Simulation summary

Crystal; Symmetry; Case; Method; Remark; E_f [eV/atom]
Ni0.5Pd0.5Ge; Pnma, #62; random-alloy phase; DFT (r2SCAN); -; -0.31
Sn0.738S0.262O2; P42/mnm, #136; random-alloy phase; DFT (r2SCAN); "The cell didn't keep the structure that is given, since its atoms lie 0.29 Å (rms) from their sites, so its values are those of a distorted form; Its mixing energy is beyond any such alloy's, so the calculation probably failed"; -1.49
AgInTe1.25S0.75; I-42d, #122; random-alloy phase; r2SCAN+rVV10; -; -0.39
Zr0.857W0.143S2; P-3m1, #164; random-alloy phase; r2SCAN+rVV10; -; -1.60
monoclinic RhSeBr; C2/m, #12; -; r2SCAN+rVV10; -; -0.56
monoclinic Cu2Nb8O21; C2/m, #12; -; DFT (r2SCAN); -; -2.65
cubic Cs2RbLuCl6; Fm-3m, #225; -; r2SCAN+rVV10; -; -2.50
Al0.875Ti0.125N; P63mc, #186; random-alloy phase; DFT (r2SCAN); -; -1.55
BaNiF6; R-3m; -; r2SCAN+U; -; -2.69
Nb3Te0.5Rh0.5; Pm-3n, #223; random-alloy phase; DFT (r2SCAN); -; -0.24
In0.208La1.792O3; Ia-3, #206; random-alloy phase; DFT (r2SCAN); -; -3.46
tetragonal UCo2P2; P4/nmm, #129; -; DFT (r2SCAN); -; -0.89
Tl3TeCl7; Cm; -; r2SCAN+rVV10; -; -1.00
ZrNI; R-3m; -; r2SCAN+rVV10; -; -1.65
CaAlGa3O7; C2/c; random alloy; DFT (r2SCAN); -; -2.56
Cu2HgSiSe0.417S3.583; Pmn21; random alloy; DFT (r2SCAN); -; -0.48
Sr0.629Ba0.371O2; I4/mmm, #139; random-alloy phase; DFT (r2SCAN); -; -2.08
NiTi2O5; Cmcm; -; r2SCAN+U; -; -2.75
Ca0.35Sr0.65MoO4; I41/a, #88; random-alloy phase; DFT (r2SCAN); -; -2.76
rhombohedral manganese metastannate (MnSnO3); R3c, #161; -; r2SCAN+U; -; -1.97
NpS2I2; C2/m; -; r2SCAN+rVV10; -; -1.13
ZnV0.5Al1.5O4; I41/amd, #141; random-alloy phase; r2SCAN+U; -; -2.81
trigonal Sr2CdI6; P-31m, #162; -; r2SCAN+rVV10; -; -1.50
BaGe4O9; P321; -; DFT (r2SCAN); -; -2.10